Crystal  Symmetry  Method  Bulk modulus [GPa]
Nb4Mo2C5  C2/m  r²SCAN  244